Computed values

We ran BLYP on the (10-10) facet of NiAs-type CrSe (6.5-Å-thick slab) (remark: not the ground state) and found that its calculated band gap is 0.00 eV.
When HfZrS4 in C2/m is calculated with HSE06@PBE, the calculated band gap is 1.88 eV.
When the (100) facet of orthorhombic ordered Ge0.5Si0.5O2 in Pmn2_1 (8.4-Å-thick slab) is calculated with LAK, the calculated band gap is 1.85 eV.
When tetragonal Pt4Ni2FeMn in I4/mmm is calculated with LDA, the calculated band gap is 0.00 eV.